DFT results

Within PBE0, Sr on Hf's site next to a vacancy of O in HfO2 in Pca21 is found to have a metastable E(+1/0) - E_VBM of 1.05 eV.